DFT results

CaAl2Si2-type BaCd2As2 / DFT-r2SCAN / electronic dielectric constant 11.83 / lowest Γ-point optical vibrational wavenumber 57 cm⁻¹ / maximum zone-center phonon frequency with LO-TO splitting 189 cm⁻¹